First-principles data

Within hybrid DFT (HSE06), a Si dangling bond (backed by three N) with Sb in place of the Si near the interface of Si3N4 on the polar faces of GaN (1.0 Å into the amorphous Si3N4 from interface 2, the N face, (000-1), of GaN against Si3N4) (remark: one site in one model; shallow levels aren't counted) is found to have a stable charge across the gap of GaN of 0.00 e.
C on N's site with added H near the interface of Al2O3 on GaN(0001) (6.1 Å into the GaN from interface 2, the N face, (000-1), of GaN against Al2O3) was studied in HISS (remark: one site in one model; shallow levels aren't counted), where its stable charge across the gap of GaN equals 0.00 e.